1. clean (110) surface of tungsten, surface W atom (bonded to H and 10 W; level with the adsorbate-free surface's top heavy atom; one of 2 alike) beside reacted MeSH (split into CH3S (on W) and H (on W)), coverage 0.88 per nm²: r²SCAN+rVV10 (remark: other products may be lower) interatomic distance between bonded W and H atoms 1.90 Å, min. W-W bond distance 2.69 Å, maximum bond distance r_max(W–W) 3.16 Å